DFT results

[r2SCAN meta-GGA] vanadium impurity at the CSL Σ7 (21-30)[0001] symmetric tilt boundary in close-packed hexagonal ruthenium, area per solute atom of 0.61 nm² (remark: only its sign was checked against measurements; the host has moments that may be an artifact): Rice-Wang ΔW_sep per solute, most favorable free-surface site on either side of the fracture (< 0 embrittling) = 0.06 eV, change in ideal work of separation per area, solute in its most stable free-surface site on either side = 0.02 J m-2
[HSE06 hybrid DFT] argutite (germanium dioxide), As_Ge-V_Ge, charge -2, spin 1/2, about C1 symmetry, nucleus: O with 3 Ge at 1.87 to 1.91 Å, 2.67 Å from the atom with the most spin: Np↑ − Np↓ in the atom's PAW sphere = 0.014 electrons
[DFT-LDA] monoclinic (P21/c) Hf0.5Zr0.5O2 with Ga on 6.25% of the cation sites and P on 6.25% of the cation sites, stress-free, one quasi-random Hf14Zr14Ga2P2O64 cell (remark: not checked against measurements): relative energy with respect to the ferroelectric Pca2_1 phase = -48.1 meV per formula unit
[r2SCAN on HSE06 geometries] aluminum nitride, S_N-Zr_Al, charge state +1, total spin 1/2, point group approx. Cs: spin population summed over all Al atoms = 0.17 electrons, spin population summed over all N atoms = 0.19 electrons, spin population summed over all S atoms = 0.07 electrons, spin population summed over all Zr atoms = 0.57 electrons
[DFT (PBEsol)] α-cristobalite SiO2(101) with 4.9 single silanols per nm², band of the bend of OH bonded to Si (mixed with the Si-O stretch of OH bonded to Si; the lower in wavenumber of 2 such; one mode per cell) at the reacting site after the step O-HfCl3* + H2O2 → O-HfCl2(OOH)* + HCl (earlier: HfCl4 binds at O-H and loses Cl as HCl), 1.6 nm² cell (remark: such values missed their lab check in r2SCAN+rVV10; the product may have lower forms): harmonic vibrational frequency = 869 cm^-1
[ωB97M-V//r2SCAN+rVV10] GaN(0001), with OH on three in four of the top Ga atoms and H2O on the rest, reaction O-H* + Si2Cl6 → O-Si(SiCl3)Cl2* + HCl (first ligand exchange; SiCl3 = trichlorosilyl), 1.05 nm² cell (remark: r2SCAN+rVV10 missed its lab check on barriers; the polar slab has an unscreened field): transition-state energy relative to the separated reactants = 0.07 eV, overall energy barrier including desorption (largest rise from any state to a later one) = 0.58 eV
[HSE06 ΔSCF on r2SCAN+rVV10 geometries] hydroxylated (001) face of monoclinic-phase HfO2 bearing 7.6 bridging OH groups per square nanometer, F atom (in F5Mo; bonded to Mo; accepting an H bond from O; one of 4 alike) of reacted MoF6 (split into F5MoO (with O from the slab, on Hf) and F (on Hf)), areal coverage of 0.95 per square nanometer (remark: its lab check passed, but had no case like this; other products may be lower): binding energy Eb of the fluorine 1s level with respect to the vacuum level of the surface without adsorbates (calibrated to one measured line) = 690.70 eV
[r2SCAN meta-GGA] Mg substituting for Ru at the coincidence interface of RuAl(110) with Ti-terminated TiN(111), one solute atom per 1.64 nm², matched at 13:21 surface cells, rotated by 11.3°, TiN strained by 1.7% and -1.2% (remark: not checked against measurements; an idealized interface, with no sites tried inside the TiN): segregation energy at the most stable site, relative to a substitutional site in bulk RuAl (negative = favorable segregation) = -0.01 eV
[rev-vdW-DF2//r2SCAN+rVV10] otherwise clean InP(110), reaction C2H5* + H* → C2H6(g) (recombinative desorption) at two bonded surface atoms (In-C2H5 and P-H), 1.47 nm² cell (remark: not checked against measurements): reaction energy to the separated products = -0.16 eV, reaction energy to the adsorbed products, before desorption = -0.41 eV, desorption energy E_des (gaseous product) = 0.25 eV
[r2SCAN meta-GGA] O added to a regular Ge-Ge bond near the nitridated GeO2/Ge(001) interface, depth in Ge = 1.1 Å, relative to interface 2 (remark: one site in one model; shallow levels aren't counted; the defect moves or rebonds away from this site): stable charge state throughout the Ge band gap = 0.00 e
[r2SCAN+rVV10] Ge(111), with one H on each top Ge atom, band of the bend of GeH bonded to three Ge (10 modes per cell) at the reacting site before the step Ge-H* + SiMe3(NMe2) → Ge-SiMe3* + HNMe2, 1.2 nm² cell (remark: not checked against measurements): per-cell infrared absorption intensity for light polarized normal to the surface = 0.0 km/mol
[r2SCAN-D4//rev-vdW-DF2] solid Fe(C9H10BN6)2 (C9H10BN6 has SMILES c1cnn([BH-](n2cccn2)n2cccn2)c1), crystalline molecular solid, P21/c symmetry, primitive-cell Z = 4 (remark: the same calculation in rev-vdW-DF2 missed its lab check on differences between like compounds): electronic energy change on sublimation (no vibrational terms) = 135.2 kJ/mol, ΔH_subl at 298 K (est., static energy less 2RT) = 130.2 kJ/mol, D4 dispersion correction to the static sublimation energy = 101.6 kJ/mol
[optB88-vdW on rev-vdW-DF2 geometries] bare Co(0001), ordered monolayer of the thiol C12H26S (R-SH → RS* + ½ H2, R = dodecyl), 4.76 molecules per nm², 1 per cell (remark: not checked against measurements; noisy by about 0.05 eV): work function of the bare surface = 5.24 eV
[optB88-vdW//rev-vdW-DF2] Rh(hfac)(CO)2* → Rh(hfac)(CO)* + CO* on Rh(111) with 23.5 B atoms nm⁻² preadsorbed, 1.57 nm² cell, hfac: hexafluoroacetylacetonate (remark: the same calculation in rev-vdW-DF2 missed its lab check on clean surfaces' barriers; the layer has a lower arrangement that the search missed; the barrier may be too high, as the path starts above the reactants' lowest state; the surface itself rearranges; the search may have missed a lower arrangement of the layer): ETS relative to the gas-phase reactant = -2.88 eV, TS energy shift, covered minus clean surface, gas-referenced = 0.15 eV
[r2SCAN meta-GGA] VC in Fm-3m, in tension along [100], other stresses relaxed (remark: past the first instability in r2SCAN): volumetric strain at a tensile strain of 20% = 13.8 %, volumetric strain at a tensile strain of 22.5% = 15.6 %
[r2SCAN molecular dynamics] initially bare β-Si3N4(10-10), then modified (added HF: 6.8 per nm²), recoil ejection of NH3 from the surface, 0 K, 1.32 nm² cell, kick of NH3 as one unit along the outward surface normal, not covalently bound, N 0.69 Å beneath the topmost atom (remark: not checked against measurements; may be off, as the trajectory didn't conserve energy well; the threshold for a recoil of one of its atoms alone could be quite different): threshold energy for recoil ejection = 0.480 eV, recoil threshold in units of the frozen-atom removal energy = 0.88
[HSE06 hybrid DFT] HfZrO4 in Pc, interstitial N, net spin 1 μB at charge -2 and 0 μB at charge -3 (remark: one charge is never the lowest (negative U); the same atoms are lower as another defect; the host also self-traps holes; such energies were too low in their lab check): Eem^vert (h⁺ capture, initial q = -3) = 1.28 eV, E_opt (vertical), hole photoionization to the valence band from charge -2 = 4.43 eV
[PBEsol on rescaled r2SCAN geometries] iridium in Fm-3m, No. 225, cleavage through a sheet of Ga on Ir sites in the (111) plane, Ga coverage 3.91 atoms nm⁻² or 1 per 4 primitive 1×1 cells, no net cell charge, cleavage through a 2.22 Å interlayer gap (remark: not checked against measurements): energy per unit cross-sectional area to cleave into two relaxed surfaces = 4.93 J m-2
[rev-vdW-DF2] reaction H2* → 2 H* on Al/Co-terminated CoAl(110) precovered with 14.3 Al per nm², surface cell area 0.91 nm²: stretched H–H distance of the dissociating bond in the transition state = 1.06 Å, transition-state imaginary-mode wavenumber with immobile slab atoms, sign dropped = 1112 cm^-1, net QTAIM charge on the adsorbate in the transition state = -0.75 e, E_ZPE(TS) − E_ZPE(IS) = -0.03 eV
[r2SCAN+rVV10] layered hexagonal phase of AlN containing lithium at 4.17% and hafnium at 8.33% of the cation sites, constrained to stay flat, relaxed lattice parameters and positions (zero stress), one Al42Hf4Li2N48 SQS, no configurational averaging: mean Bader net atomic charge on aluminum = 2.52 e, mean Bader net atomic charge on hafnium = 2.34 e, mean Bader net atomic charge on lithium = 0.88 e, mean Bader net atomic charge on nitrogen = -2.44 e
[ωB97M-V/C-PCM//B3LYP-D4] edge Si-H bond cleavage of SiH-H by NH2O⁻ in water, on a ten-atom Si cage terminated with H like a (100) face (silicon cluster model), explicit solvation by 3 further H2O, 1 mol dm⁻³ etchant, by an associative mechanism (remark: this method missed its lab check): Gibbs free energy of association of the separated reactants into the reactant complex at 25 °C = 36.5 kJ/mol, G_rel of the intermediate (adduct, 25 °C, separated reactants as reference) = -2.9 kJ/mol, free energy of the second transition state (Si–H bond breaking and hydrogen transfer) with respect to the isolated reactants at 25 °C = 65.8 kJ/mol, ΔG(separated reactants → product complex) at 25 °C = -64.9 kJ/mol
[RPBE on r2SCAN geometries] K on Zr's site in amorphous ZrB2, mean over sites (remark: not checked against measurements; a learned potential made the glass): E_sub with μ_K and μ_Zr set to the bulk elements = 5.25 eV
[DD-RSH-CAM] c-boron arsenide, Mn_B center: shortest Mn–As bond length, q = +1 = 2.35 Å, Mn dopant offset from the lattice site at q = +1 = 0.05 Å, shortest Mn–As bond length, q = 0 = 2.32 Å, Mn dopant offset from the lattice site at q = 0 = 0.02 Å, shortest Mn–As bond length, q = -1 = 2.30 Å, Mn dopant offset from the lattice site at q = -1 = 0.04 Å
[LAK on r2SCAN geometries] amorphous multicomponent oxide with In, Ga and Zn cations in a mole ratio of 2:3:1, O atom (bonded to 2 In and 2 Ga at 1.89 to 2.42 Å), pristine, quenched model 5 (remark: such values missed their lab check; a learned potential made the glass): ¹⁷O quadrupolar coupling constant C_Q = -3.48 MHz
[PBEsol on rescaled r2SCAN geometries] Cu in Fm-3m, cleavage through a sheet of Al on Cu sites in the (100) plane, 3.92 Al per nm² or 1 per 4 primitive cells of the plane, neutral cell, cut between atomic planes 1.79 Å apart (remark: not checked against measurements): energy per unit cross-sectional area to cleave into two relaxed surfaces = 3.57 J m-2
[RPBE on rescaled rev-vdW-DF2 geometries] outward F diffusion at Al-terminated θ-CuAl2(001), fluorine at 1.4 atoms per nm², moving from its lowest energy minimum at depths of 2.15 to 5 Å to its lowest at depths up to 2.15 Å (remark: not checked against measurements): overall ΔE‡ (no ZPE correction) = 0.63 eV
[rev-vdW-DF2] elementary step SiH2F2* + * → SiHF2* + H* on Mo5Si3(110) with Si termination (remark: not checked against measurements): surface reaction energy ΔE, each adsorbate in its own cell = -0.68 eV
[PBEsol ΔSCF on HSE06 geometries] a-SiO2/a-InGaZnO4 stack, Ga atom (bonded to 4 O at 1.82 to 1.95 Å; 3.2 Å from the defect's centre; 3.3 Å into the amorphous InGaZnO4 from the interface) at an O vacancy with 2 N in place of 2 O beside it (charge +2; 1.1 Å into the amorphous InGaZnO4 from the interface) in a stack (remark: atoms' shifts narrowly missed their lab check; one small model of the interface; includes a wider rearrangement of the stack; an unsure alignment): Ga 2p core-level shift with respect to the mean binding energy in the interior of a-InGaZnO4 without the defect = 0.54 eV, Ga 2p ΔBE (initial-state part, ref. mean BE inside a-InGaZnO4 without the defect) = 0.58 eV, final-state shift ΔEFS(Ga 2p) vs. the mean line inside a-InGaZnO4 without the defect = -0.04 eV
[HSE06 on r2SCAN geometries] amorphous indium-gallium oxide (2:1 In:Ga), In atom (bonded to 5 O; 3.33 Å from the defect) at interstitial H (charge +1; as a hydroxyl; nearest metals In at 2.5 Å, In at 2.6 Å, Ga at 2.6 Å, In at 3.0 Å and In at 3.3 Å) (remark: such values missed their lab check, which had only other elements; a learned potential made the glass): indium-115 quadrupolar coupling C_Q = -223 MHz
[rev-vdW-DF2] unpassivated (110) face of rutile-structured SnO2, ordered monolayer of the carboxylic acid C3H6O2 (R-COOH → RCOO* + H*, R = ethyl, H* on a surface anion), 1-molecule cell, 2.33 molecules/nm² (remark: this kind of calculation missed its lab check; sensitive to the slab's thickness): monolayer thickness (top atom of the uncoated surface to top atom of the molecules, excluding H) = 3.2 Å
[DD-RSH-CAM] GaAlSb2 in P-4m2, Cu on Ga's site, an ordered alloy: shortest Cu–Sb bond length, q = -1 = 2.55 Å, Cu dopant offset from the lattice site at q = -1 = 0.01 Å, shortest Cu–Sb bond length, q = -2 = 2.55 Å, Cu dopant offset from the lattice site at q = -2 = 0.01 Å
[HSE06 band edges on the r2SCAN+rVV10 line-up] shorted capacitor of polar (Pca21) Hf0.5Zr0.5O2 (001) on Ti-ended TiN(111) and under Pd(111), 8 cation planes thick, ordered alloy, rock-salt TiN and fcc Pd strained to fit the film, abrupt single-domain model, polarization counted from cubic fluorite, polarized away from the top interface (remark: this method missed its lab check; the top electrode is strained by up to 5.4%; the film became distorted at an interface): electron barrier height for polarization directed away from the interface = 2.54 eV, φBn at the interface where P points from the film into the electrode = 0.85 eV, hole Schottky barrier height with polarization pointing away from the interface = 3.16 eV, hole barrier height for polarization directed toward the interface = 4.85 eV